Simulation summary

DFT-r2SCAN predicts that Y5Ir2O12 (C2/m) has a maximum atomic magnetic moment μ_max of 0.62 μB, a magnetisation μ_0M of 0.00 T and a magnetic energy difference ΔE = E_other − E_FM (lowest-energy other order) of -3 meV per magnetic atom.
DFT-r2SCAN predicts that CsPt4Ge4(1 0 0) (I4/m) has a WF of 2.99 eV.
DFT-r2SCAN gives TiAl3-type VPt3 a formation energy of the most stable exchange antisite pair of 0.71 eV.
r²SCAN+rVV10 gives alpha-BaAl2Ge2 a mass per unit volume of 4.69 g/cm3, an energy relative to the most stable decomposition products of -120 meV per atom, a cohesion energy of 4.07 eV atom⁻¹ and a density of states at the Fermi level of 0.06 per eV per atom.
the study of a defect (r²SCAN+rVV10, against HSE06's band edges, with one trapped carrier's self-interaction removed) predicts that Li on Mg's site in Mg4CdSe5 (P3m1) has a formation energy of the defect with the Fermi level at mid-gap, under growth conditions that favour it of 0.06 eV.
DFT-r2SCAN gives tapiolite FeTa2O6(1 1 0) a WF of 4.70 eV.
r²SCAN+rVV10 gives CsBiS2 (R-3m) a magnetic moment of 0.00 Bohr magnetons per atom.
DFT-r2SCAN gives Ca4Zr3V8TcO32 (Fmm2) a cell volume per atom of 12.6 Å³/atom.